GW (G0W0@PBE) run on ordered YTa0.5Nb0.5O4 (space group P1, triclinic) finished: calculated bandgap = 4.16 eV
MS2 run on ordered Al0.75In0.25P (space group P-43m, cubic) (remark: doubtful: it includes the strain energy of another functional's geometry) finished: ΔEf = -0.63 eV atom⁻¹
MACE-MPA-0+D3(BJ) (machine-learned potential) run on Sb2SeTe2 (space group R3m, rhombohedral) finished: ΔEf = -0.19 eV atom⁻¹
MACE-MPA-0 (machine-learned potential) run on MoGeSi (space group I4mm, tetragonal), (110) slab, film 6.8 angstroms in thickness finished: surface energy γ = 1.59 J/m2